Computed values

| Crystal | System | Method | Remark | Ti-Cl distance at the transition state (a bond that the reaction forms) [Å] | N-H distance at the transition state (a bond that the reaction forms) [Å] | Chlorine–hydrogen separation in the transition state for the bond that breaks [Å] | Ti-N distance at the transition state (a bond that the reaction breaks, shortest of 3) [Å] | Ti-N distance at the transition state (a bond that the reaction breaks, longest of 3) [Å] |
|---|---|---|---|---|---|---|---|---|
| β-Si3N4(0001) with 6.0 NH2 and 6.0 NH per nm² | etch step (*N)TiF3 + HCl(g) → *NH + TiClF3(g) (HCl breaking the last Ti-N back bond; once the site has reacted with 2 HF; Ti in place of the reacting Si atom; the site also has a dative bond to *NH; the site also has a dative bond to *NH2), 1.50 nm² cell | r2SCAN+rVV10 | the reference surface relaxed to a lower form | 2.60 | 2.11 | 1.36 | 2.09 | 4.10 |